Simulation summary

PBEsol (partly with r²SCAN force constants) + T-matrix and Boltzmann transport gives a Br_C center in 4H-SiC (P6₃mc, no. 186) (4H, hexagonal carbon site, +3 charge state, electron-phonon scattering neglected, isotropic average) (remark: the same calculation in r2SCAN missed its lab check on dopants that give free carriers; the defect's scattering is probably a little low; from a small supercell, whose images affect the defect strongly) a κ_lat(300 K) at a defect concentration of 1×10¹⁷ cm⁻³ of 421 W/(m·K), a lattice thermal conductivity (LTC) with 1 × 10^18 defects/cm^3 at T = 300 K of 392 W/(m·K), a lattice thermal conductivity at 300 K for a defect concentration of 1 × 10¹⁹ cm⁻³ of 297 W/(m·K) and a κ_latt(300 K) at a defect concentration of 1×10²⁰ cm⁻³ of 155 W/(m·K).

HSE06 (partly with r²SCAN force constants) + T-matrix and Boltzmann transport gives Br on C's site in C (Fd-3m) (charge +1, no free-carrier scattering, 1e20 defects/cm³) (remark: the same calculation in r2SCAN missed its lab check on dopants that give free carriers; from a small supercell, whose images affect the defect strongly; the force constants are rough) a LTC at 300 K with the defect modelled solely by its mass difference ΔM of 638 W/(m·K) and a lattice thermal conductivity at 300 K with defect scattering from force-constant changes only of 586 W/(m·K).

r²SCAN + T-matrix and Boltzmann transport gives In on Al's site in α-Al2O3 (R-3c) (charge -2, In relaxed off the site, no free-carrier scattering, 1e20 defects/cm³, averaged over directions) (remark: this method missed its lab check on dopants that give free carriers; the defect's scattering is probably a little low; may not be converged in the phonon mesh) a lattice thermal conductivity at 300 K with defect scattering from force-constant changes only of 30.2 W/(m·K).

PBEsol (partly with r²SCAN force constants) + T-matrix and Boltzmann transport gives a Mg_Ga center in beta-Ga₂O₃ (C2/m, no. 12) (q = -1 defect on the Ga(oct) site, excl. free-carrier scattering, directional avg.) (remark: the same calculation in r2SCAN missed its lab check on dopants that give free carriers; the defect's scattering is probably a little low) a κ_lat(300 K) at a defect concentration of 1×10¹⁷ cm⁻³ of 17.0 W/(m·K), a lattice thermal conductivity (LTC) with 1 × 10^18 defects/cm^3 at T = 300 K of 17.0 W/(m·K), a lattice thermal conductivity at 300 K for a defect concentration of 1 × 10¹⁹ cm⁻³ of 16.9 W/(m·K), a κ_latt(300 K) at a defect concentration of 1×10²⁰ cm⁻³ of 16.2 W/(m·K) and a lattice thermal conductivity at 300 K for a defect concentration of 1 × 10²¹ cm⁻³ of 12.8 W/(m·K).

PBEsol (partly with r²SCAN force constants) + T-matrix and Boltzmann transport predicts that interstitial Cl in wurtzite AlN (P63mc) (charge +1, no free-carrier scattering, 1e20 defects/cm³, averaged over directions) (remark: the same calculation in r2SCAN missed its lab check on dopants that give free carriers; the defect's scattering is probably a little low) has a lattice thermal conductivity at 300 K with defect scattering from force-constant changes only (defect mass neglected) of 150 W/(m·K).

r²SCAN + T-matrix and Boltzmann transport predicts that a Hf_Ge center in diamond-cubic Ge (Fd3̄m, no. 227) (uncharged defect, hafnium relaxed away from the ideal site, effectively an interstitial with an adjacent vacancy) (remark: this method missed its lab check; rough, as its electronic state depends on the k-points) has a κ_lat(300 K) at a defect concentration of 1×10¹⁷ cm⁻³ of 59.8 W/(m·K), a lattice thermal conductivity (LTC) with 1 × 10^18 defects/cm^3 at T = 300 K of 56.0 W/(m·K), a lattice thermal conductivity at 300 K for a defect concentration of 1 × 10¹⁹ cm⁻³ of 40.7 W/(m·K) and a κ_latt(300 K) at a defect concentration of 1×10²⁰ cm⁻³ of 17.0 W/(m·K).

PBEsol (partly with r²SCAN force constants) + T-matrix and Boltzmann transport gives O on P's site in zinc-blende AlP (F-43m) (charge -1, O relaxed off the site, no free-carrier scattering, 1e20 defects/cm³) (remark: the same calculation in r2SCAN missed its lab check on dopants that give free carriers; the defect's scattering is probably a little low) a κph at 300 K for a 20 nm phonon-boundary scattering length of 8.54 W/(m·K), a κph at 300 K for a 100 nm phonon-boundary scattering length of 15.8 W/(m·K) and a κph at 300 K for a 1000 nm phonon-boundary scattering length of 27.1 W/(m·K).

HSE06 (partly with r²SCAN force constants) + T-matrix and Boltzmann transport gives a F_N center in c-BN (q = +2, defect density 1×10²⁰ cm⁻³, without phonon-carrier scattering) (remark: the same calculation in r2SCAN missed its lab check on dopants that give free carriers; the defect's scattering is probably a little low) a κph at 300 K for a 20 nm phonon-boundary scattering length of 59.1 W/(m·K), a κph at 300 K for a 100 nm phonon-boundary scattering length of 153 W/(m·K) and a κph at 300 K for a 1000 nm phonon-boundary scattering length of 295 W/(m·K).